Calculated properties

Q: What does binary-encounter-Bethe (BEB) theory on G0W0 levels//ωB97X-D3(BJ) give for gaseous Al(EtCp) (name: (ethylcyclopentadienyl)aluminium) (remark: not checked against measurements)?
A: The electron energy at the peak of the ionization cross section is 66 eV.

Q: What does ωB97X-D3(BJ) give for the activated complex of the bimolecular gas-phase abstraction in which VCl4 and CH3 react to form VCl3 and CH3Cl (via the spin-triplet route)?
A: The V-Cl distance (breaking bond) is 2.12 Å, the V-Cl Mayer bond order (breaking bond) is 1.13, the C-Cl distance (forming bond) is 2.65 Å and the C-Cl Mayer bond order (forming bond) is 0.15.